Simulation summary

Q: What does PBEsol on HSE06 geometries give for the Cl_C–Nᵢ pair in 4H-SiC in P6₃mc (4H polytype, charge -1, spin 1/2, on the hexagonal site of C, about Cs symmetry, nucleus: C with 4 Si at 1.86 to 1.90 Å, 2.91 Å from the atom with the most spin, mean of 2 alike)?
A: The isotropic HFCC for ¹³C is 18.6 MHz, the dipolar part of the ¹³C hyperfine interaction, (A∥ − A_iso)/2 is 1.42 MHz and the integrated spin magnetization in the atom's Voronoi volume is 0.027 electrons.

Task: estimate the PBEsol on HSE06 geometries result for the B_C–O_C pair in diamond (C) (charge 0, spin 1/2, about Cs symmetry, nucleus: C with 3 C at 1.48 Å, with the most spin).
Answer: isotropic HFCC for ¹³C 110 MHz, dipolar part of the ¹³C hyperfine interaction, (A∥ − A_iso)/2 71.5 MHz and integrated spin magnetization in the atom's Voronoi volume 0.605 electrons